C1 Sn2 Y4 (space group I4/mmm), neutral Sn vacancy, 35-atom cell, from the pure elements | HSE06 hybrid DFT (remark: doubtful: it includes the strain energy of another functional's geometry) | defect formation energy 3.79 eV
ordered Mg₀.₅Zn₀.₅La (space group P4/mmm), (110) surface, 8.0 Å film | MACE-MPA-0 (machine-learned potential) | specific surface energy 0.72 J/m²